DFT results

1. IrAl (#221), bromine trapped by the aluminum vacancy: r2SCAN (remark: not checked against measurements; the real crystal is probably full of vacancies, unlike this ideal one; the small cell strains the interstitial, raising its energy) log10 of the vacancy concentration per host atom required to trap 50% of the Br at 100 °C -72.6, log10 of the vacancy concentration per host atom required to trap 50% of the Br at 400 °C -40.1, log10 of the vacancy concentration per host atom required to trap 50% of the Br at 800 °C -25.0